DFT results

DFT (r2SCAN) run on hexagonal silicon diphosphate(11-20) (space group P6_3/m, #176), terminated by half a plane of O, with half a plane of O and O beneath finished: vertical relaxation of surface oxygen (negative towards the centre of the slab) = 0.15 angstrom
DFT (r2SCAN) run on orthorhombic Nb4Ti(111) (space group Fmmm, #69), Nb-terminated, with Nb and Ti beneath finished: vertical relaxation of surface niobium (negative towards the centre of the slab) = -0.23 angstrom
DFT (r2SCAN) run on orthorhombic Ca2IrO4(201) (space group Cmmm, #65), O-terminated, with Ca2IrO2 beneath finished: vertical relaxation of surface oxygen (negative towards the centre of the slab) = 0.15 angstrom
DFT (r2SCAN) run on hexagonal RhSi3Y2(10-11) (space group P6_3/mmc, #194), Rh-terminated, with 3 Si and 4 Y beneath finished: vertical relaxation of surface rhodium (negative towards the centre of the slab) = -0.73 angstrom
DFT (r2SCAN) run on UAs2 (space group P4/nmm), (001) surface, ending in As over U finished: vertical relaxation of surface arsenic (negative towards the centre of the slab) = 0.08 angstrom
r2SCAN+U run on rhombohedral CoF6Ru(0001) (space group R-3, #148), terminated by half a plane of Co, with 3 F beneath finished: vertical relaxation of surface cobalt (negative towards the centre of the slab) = -2.05 angstrom
DFT (r2SCAN) run on LiCa2C3H (space group P4/mbm), (110) surface, ending in half a plane of Li2H2 over Ca finished: vertical relaxation of surface lithium (negative towards the centre of the slab) = 0.16 angstrom, vertical relaxation of surface hydrogen (negative towards the centre of the slab) = 0.23 angstrom
DFT (r2SCAN) run on orthorhombic O6Sc4Sr(100) (space group Cmcm, #63), O6Sc4Sr-terminated, with O6Sc4Sr beneath finished: vertical relaxation of surface strontium (negative towards the centre of the slab) = 1.07 angstrom